DFT results

SiGe (F-43m) with P on 0.926% of the Si sites (2.2×10²⁰ cm⁻³), ordered alloy, periodic array of neutral dopants, at the undoped r2SCAN lattice, no spin-orbit coupling by LAK on r²SCAN geometries (remark: not checked against measurements) -> doping-induced valence band edge shift (aligned at the host cores) -0.017 eV, unfolded weight at the valence band edge Ev 99 %, P character at the top of the valence band 0.4 %, doping-induced conduction band edge shift (aligned at the host cores) -0.025 eV, unfolded spectral weight of the conduction band minimum 98 %, proportion of the CBM wavefunction residing on P 1.8 %
cubic In2O3 (space group Ia-3) in which F replaces 2.08% of the O atoms (9.5×10²⁰ cm⁻³), neutral dopants in a periodic supercell, undoped r2SCAN lattice parameters, without SOC by LAK on r²SCAN geometries (remark: not checked against measurements) -> doping-induced valence band edge shift (aligned at the host cores) -0.027 eV, unfolded weight at the valence band edge Ev 97 %, F character at the top of the valence band 0.0 %, doping-induced conduction band edge shift (aligned at the host cores) -0.072 eV, unfolded spectral weight of the conduction band minimum 99 %, proportion of the CBM wavefunction residing on F 0.4 %
4H polytype of SiC (P6₃mc) in which boron occupies 1.56% of the silicon sites (7.6×10²⁰ dopants per cm³), neutral dopant in a periodic supercell, hexagonal site with 4 C neighbors, undoped r2SCAN lattice parameters, 3m site symmetry, without SOC by LAK on r²SCAN geometries (remark: not checked against measurements; another form is close in energy, and other methods may prefer it) -> doping-induced valence band edge shift (aligned at the host cores) 0.103 eV, unfolded weight at the valence band edge Ev 94 %, B character at the top of the valence band 1.2 %, doping-induced conduction band edge shift (aligned at the host cores) 0.063 eV, unfolded spectral weight of the conduction band minimum 99 %, proportion of the CBM wavefunction residing on B 0.1 %
GaN (P63mc) at a doping level of 1.2×10²¹ cm⁻³ (2.78% substitution of Ga by Si), neutral dopants in a periodic supercell, undoped r2SCAN lattice parameters, without SOC by r2SCAN meta-GGA (remark: not checked against measurements) -> doping-induced valence band edge shift (aligned at the host cores) -0.049 eV, unfolded weight at the valence band edge Ev 93 %, Si character at the top of the valence band 0.2 %, doping-induced conduction band edge shift (aligned at the host cores) -0.066 eV, unfolded spectral weight of the conduction band minimum 99 %, proportion of the CBM wavefunction residing on Si 0.9 %
4H-SiC (P63mc) with Sn on 2.78% of the Si sites (1.3×10²¹ cm⁻³), periodic array of neutral dopants, site beside 4 C (hexagonal), at the undoped r2SCAN lattice, site symmetry 3m, no spin-orbit coupling by LAK on r²SCAN geometries (remark: not checked against measurements; another form is close in energy, and other methods may prefer it) -> doping-induced valence band edge shift (aligned at the host cores) 0.040 eV, unfolded weight at the valence band edge Ev 91 %, Sn character at the top of the valence band 4.1 %, doping-induced conduction band edge shift (aligned at the host cores) 0.010 eV, unfolded spectral weight of the conduction band minimum 98 %, proportion of the CBM wavefunction residing on Sn 2.3 %
diamond (Fd-3m) with B_C defects at a concentration of 2.8×10²¹ cm⁻³ (site fraction 1.56%), neutral dopants in a periodic supercell, undoped r2SCAN lattice parameters, without SOC by HSE06 on r²SCAN geometries (remark: not checked against measurements) -> doping-induced valence band edge shift (aligned at the host cores) 0.340 eV, unfolded weight at the valence band edge Ev 95 %, B character at the top of the valence band 4.1 %, doping-induced conduction band edge shift (aligned at the host cores) 0.130 eV, unfolded spectral weight of the conduction band minimum 98 %, proportion of the CBM wavefunction residing on B 0.9 %
4H-SiC (P63mc) with N on 1.56% of the C sites (7.6×10²⁰ cm⁻³), periodic array of neutral dopants, site beside 4 Si (quasi-cubic), at the undoped r2SCAN lattice, site symmetry 3m, no spin-orbit coupling by HSE06 on r²SCAN geometries (remark: not checked against measurements; another form is close in energy, and other methods may prefer it) -> doping-induced valence band edge shift (aligned at the host cores) -0.026 eV, unfolded weight at the valence band edge Ev 97 %, N character at the top of the valence band 0.4 %, doping-induced conduction band edge shift (aligned at the host cores) -0.101 eV, unfolded spectral weight of the conduction band minimum 94 %, proportion of the CBM wavefunction residing on N 1.9 %
As-substituted Si3Ge (P-4m2, 4.17% of the Si sublattice, dopant concentration 1.5×10²¹ cm⁻³), ordered alloy, periodic array of neutral dopants, site beside 2 Si and 2 Ge, at the undoped r2SCAN lattice, site symmetry mm2, no spin-orbit coupling by LAK on r²SCAN geometries (remark: not checked against measurements; another form is close in energy, and other methods may prefer it) -> doping-induced valence band edge shift (aligned at the host cores) -0.099 eV, unfolded weight at the valence band edge Ev 98 %, As character at the top of the valence band 3.0 %, doping-induced conduction band edge shift (aligned at the host cores) -0.075 eV, unfolded spectral weight of the conduction band minimum 99 %, proportion of the CBM wavefunction residing on As 3.4 %
Si (Fd-3m) doped with 0.781 at.% substitutional Te (3.9×10²⁰ cm⁻³), neutral dopants in a periodic supercell, undoped r2SCAN lattice parameters, without SOC by r2SCAN meta-GGA (remark: not checked against measurements) -> doping-induced valence band edge shift (aligned at the host cores) -0.041 eV, unfolded weight at the valence band edge Ev 98 %, Te character at the top of the valence band 1.1 %, doping-induced conduction band edge shift (aligned at the host cores) -0.109 eV, unfolded spectral weight of the conduction band minimum 85 %, proportion of the CBM wavefunction residing on Te 7.4 %
P63mc 4H-SiC with 2.78% Ga occupancy of the Si sublattice (1.3×10²¹ cm⁻³), neutral dopant in a periodic supercell, hexagonal site with 4 C neighbors, undoped r2SCAN lattice parameters, 3m site symmetry, without SOC by TASK on r²SCAN geometries (remark: not checked against measurements; another form is close in energy, and other methods may prefer it) -> doping-induced valence band edge shift (aligned at the host cores) 0.163 eV, unfolded weight at the valence band edge Ev 80 %, Ga character at the top of the valence band 5.4 %, doping-induced conduction band edge shift (aligned at the host cores) 0.099 eV, unfolded spectral weight of the conduction band minimum 98 %, proportion of the CBM wavefunction residing on Ga 1.0 %
SnO2 (P42/mnm) with Cl on 3.12% of the O sites (1.7×10²¹ cm⁻³), periodic array of neutral dopants, at the undoped r2SCAN lattice, site symmetry mm2, no spin-orbit coupling by LAK on r²SCAN geometries (remark: not checked against measurements; another form is close in energy, and other methods may prefer it) -> doping-induced valence band edge shift (aligned at the host cores) -0.036 eV, unfolded weight at the valence band edge Ev 94 %, Cl character at the top of the valence band 1.9 %, doping-induced conduction band edge shift (aligned at the host cores) -0.028 eV, unfolded spectral weight of the conduction band minimum 97 %, proportion of the CBM wavefunction residing on Cl 1.4 %
P63mc 4H-SiC with 2.78% Ge occupancy of the Si sublattice (1.3×10²¹ cm⁻³), neutral dopant in a periodic supercell, hexagonal site with 4 C neighbors, undoped r2SCAN lattice parameters, 3m site symmetry, without SOC by HSE06 on r²SCAN geometries (remark: not checked against measurements; another form is close in energy, and other methods may prefer it) -> doping-induced valence band edge shift (aligned at the host cores) 0.009 eV, unfolded weight at the valence band edge Ev 99 %, Ge character at the top of the valence band 1.2 %, doping-induced conduction band edge shift (aligned at the host cores) 0.023 eV, unfolded spectral weight of the conduction band minimum 99 %, proportion of the CBM wavefunction residing on Ge 1.4 %
P63mc 4H-SiC with 2.78% Bi occupancy of the Si sublattice (1.3×10²¹ cm⁻³), periodic neutral impurity centers of 3m symmetry, pseudo-cubic site with a first shell of 4 C, pristine r2SCAN lattice vectors, non-SOC calculation by HSE06 on r²SCAN geometries (remark: not checked against measurements; another form is close in energy, and other methods may prefer it; its carriers are neither clearly free nor bound) -> doping-induced valence band edge shift (aligned at the host cores) -0.023 eV, unfolded weight at the valence band edge Ev 94 %, Bi character at the top of the valence band 2.0 %, doping-induced conduction band edge shift (aligned at the host cores) -0.173 eV, unfolded spectral weight of the conduction band minimum 90 %, proportion of the CBM wavefunction residing on Bi 15 %
Si3Ge (P-4m2) doped with tellurium to 2.5×10²⁰ cm⁻³ (2.08% of the germanium sites), neutral dopants arranged periodically in an ordered alloy, fixed undoped r2SCAN cell, without spin-orbit interaction by r2SCAN meta-GGA (remark: not checked against measurements) -> doping-induced valence band edge shift (aligned at the host cores) -0.023 eV, unfolded weight at the valence band edge Ev 98 %, Te character at the top of the valence band 0.5 %, doping-induced conduction band edge shift (aligned at the host cores) -0.171 eV, unfolded spectral weight of the conduction band minimum 80 %, proportion of the CBM wavefunction residing on Te 6.8 %
InGaZnO4 in the R3m structure with 25% Y occupancy of the Ga positions (dopant density 3.1×10²¹ cm⁻³), Ga/Zn layer-ordered crystal, periodic neutral dopants, pristine r2SCAN cell, no SOC by LAK on r²SCAN geometries (remark: not checked against measurements) -> doping-induced valence band edge shift (aligned at the host cores) 0.014 eV, unfolded weight at the valence band edge Ev 94 %, Y character at the top of the valence band 0.6 %, doping-induced conduction band edge shift (aligned at the host cores) 0.197 eV, unfolded spectral weight of the conduction band minimum 88 %, proportion of the CBM wavefunction residing on Y 3.1 %
Ge (Fd-3m) doped with 1.56 at.% substitutional In (6.8×10²⁰ cm⁻³), neutral dopants in a periodic supercell, undoped r2SCAN lattice parameters, without SOC, CBM taken at L by r2SCAN meta-GGA (remark: not checked against measurements) -> doping-induced valence band edge shift (aligned at the host cores) 0.126 eV, unfolded weight at the valence band edge Ev 94 %, In character at the top of the valence band 3.6 %, doping-induced conduction band edge shift (aligned at the host cores) 0.056 eV, unfolded spectral weight of the conduction band minimum 95 %, proportion of the CBM wavefunction residing on In 0.6 %
antimony-doped SiGe (F-43m) with a dopant concentration of 3.7×10²⁰ atoms/cm³ (1.56% of the silicon replaced), neutral dopants arranged periodically in an ordered alloy, fixed undoped r2SCAN cell, without spin-orbit interaction by HSE06 on r²SCAN geometries (remark: not checked against measurements) -> doping-induced valence band edge shift (aligned at the host cores) -0.020 eV, unfolded weight at the valence band edge Ev 100 %, Sb character at the top of the valence band 1.2 %, doping-induced conduction band edge shift (aligned at the host cores) -0.042 eV, unfolded spectral weight of the conduction band minimum 99 %, proportion of the CBM wavefunction residing on Sb 2.8 %
thallium-doped SiGe (F-43m) with a dopant concentration of 7.3×10²⁰ atoms/cm³ (3.12% of the germanium replaced), neutral dopants arranged periodically in an ordered alloy, fixed undoped r2SCAN cell, without spin-orbit interaction by LAK on r²SCAN geometries (remark: not checked against measurements) -> doping-induced valence band edge shift (aligned at the host cores) 0.211 eV, unfolded weight at the valence band edge Ev 85 %, Tl character at the top of the valence band 7.5 %, doping-induced conduction band edge shift (aligned at the host cores) 0.056 eV, unfolded spectral weight of the conduction band minimum 98 %, proportion of the CBM wavefunction residing on Tl 1.2 %
P63mc 4H-SiC with 6.25% P occupancy of the Si sublattice (3.0×10²¹ cm⁻³), periodic neutral impurity centers of 3m symmetry, pseudo-cubic site with a first shell of 4 C, pristine r2SCAN lattice vectors, non-SOC calculation by TASK on r²SCAN geometries (remark: not checked against measurements; another form is close in energy, and other methods may prefer it) -> doping-induced valence band edge shift (aligned at the host cores) -0.081 eV, unfolded weight at the valence band edge Ev 95 %, P character at the top of the valence band 1.0 %, doping-induced conduction band edge shift (aligned at the host cores) -0.176 eV, unfolded spectral weight of the conduction band minimum 99 %, proportion of the CBM wavefunction residing on P 10 %
Si3Ge (P-4m2) doped with nitrogen to 7.5×10²⁰ cm⁻³ (2.08% of the silicon sites), ordered alloy, periodic array of neutral dopants, site beside 4 Si, at the undoped r2SCAN lattice, site symmetry m, no spin-orbit coupling by TASK on r²SCAN geometries (remark: not checked against measurements) -> doping-induced valence band edge shift (aligned at the host cores) -0.047 eV, unfolded weight at the valence band edge Ev 88 %, N character at the top of the valence band 2.0 %, energy of the minority-spin valence band edge relative to the majority-spin edge -0.034 eV, doping-induced conduction band edge shift (aligned at the host cores) 0.024 eV, unfolded spectral weight of the conduction band minimum 95 %
bismuth-doped SiGe (F-43m) with a dopant concentration of 3.7×10²⁰ atoms/cm³ (1.56% of the silicon replaced), neutral dopants arranged periodically in an ordered alloy, fixed undoped r2SCAN cell, without spin-orbit interaction by r2SCAN meta-GGA (remark: not checked against measurements) -> doping-induced valence band edge shift (aligned at the host cores) -0.014 eV, unfolded weight at the valence band edge Ev 99 %, Bi character at the top of the valence band 1.3 %, doping-induced conduction band edge shift (aligned at the host cores) -0.041 eV, unfolded spectral weight of the conduction band minimum 93 %, proportion of the CBM wavefunction residing on Bi 3.3 %
P6_3mc ZnO with a substitutional Sn_Zn concentration of 5.9×10²⁰ cm⁻³ (1.39% of Zn sites), neutral dopants in a periodic supercell, undoped r2SCAN lattice parameters, without SOC by r2SCAN meta-GGA (remark: not checked against measurements; its carriers just fill a band of the ordered array, and might be free in a random alloy) -> doping-induced valence band edge shift (aligned at the host cores) -0.015 eV, unfolded weight at the valence band edge Ev 98 %, Sn character at the top of the valence band 0.0 %, doping-induced conduction band edge shift (aligned at the host cores) -0.248 eV, unfolded spectral weight of the conduction band minimum 85 %, proportion of the CBM wavefunction residing on Sn 8.6 %
Si (Fd-3m) with C on 3.12% of the Si sites (1.5×10²¹ cm⁻³), periodic array of neutral dopants, at the undoped r2SCAN lattice, no spin-orbit coupling by HSE06 on r²SCAN geometries (remark: not checked against measurements) -> doping-induced valence band edge shift (aligned at the host cores) 0.004 eV, unfolded weight at the valence band edge Ev 93 %, C character at the top of the valence band 2.7 %, doping-induced conduction band edge shift (aligned at the host cores) 0.022 eV, unfolded spectral weight of the conduction band minimum 95 %, proportion of the CBM wavefunction residing on C 2.7 %
diamond (Fd-3m) with N on 1.56% of the C sites (2.8×10²¹ cm⁻³), periodic array of neutral dopants, at the undoped r2SCAN lattice, site symmetry 3m, no spin-orbit coupling by LAK on r²SCAN geometries (remark: not checked against measurements) -> doping-induced valence band edge shift (aligned at the host cores) -0.029 eV, unfolded weight at the valence band edge Ev 96 %, N character at the top of the valence band 3.8 %, energy of the minority-spin valence band edge relative to the majority-spin edge 0.041 eV, doping-induced conduction band edge shift (aligned at the host cores) -0.109 eV, unfolded spectral weight of the conduction band minimum 77 %